{"formula": "BaZr(BO3)2", "sg": "No. 148", "case": "substitutional aluminum impurity at the zirconium site, Δμ at the growth limit of lowest defect ΔHf", "xc": "r2SCAN with HSE06 band edges", "remark": "further charges may be stable", "formation energy at the VBM for charge state 0 [eV]": 1.39, "formation energy at the VBM for charge state -1 [eV]": 2.97}
{"formula": "Ba2AgMoO6", "sg": "No. 12", "case": "(001) slab, top layer half a layer of Ag, then O", "xc": "DFT-r2SCAN", "E_surf [J/m^2]": 0.69}
{"formula": "CuAlSeS", "sg": "No. 24", "case": "substitutional ytterbium impurity at the copper site, Δμ at the growth limit of lowest defect ΔHf", "xc": "r2SCAN with HSE06 band edges", "remark": "further charges may be stable", "formation energy at the VBM for charge state +1 [eV]": 0.47, "formation energy at the VBM for charge state 0 [eV]": 2.82, "formation energy at the VBM for charge state -1 [eV]": 5.12}
{"formula": "Pt3V2S8", "sg": "No. 55", "case": "(100) slab, top layer S, then Pt, S, S, V and S", "xc": "DFT-r2SCAN", "outward relaxation of surface S atoms relative to the slab center [Å]": 0.00}